{"compound": "V3CP", "space_group": "Cmcm", "method": "LDA", "theoretical band gap Eg [eV]": 0.00}
{"compound": "NiSe2", "space_group": "P63/mmc", "method": "r2SCAN", "theoretical band gap Eg [eV]": 0.00}
{"compound": "Nb2V2Cr6CoNi", "space_group": "P2/m", "method": "r2SCAN", "theoretical band gap Eg [eV]": 0.00}
{"compound": "NbSn2S2Se4", "space_group": "P3m1", "system": "-2.4% (0001) biaxial strain", "method": "WC", "theoretical band gap Eg [eV]": 0.00}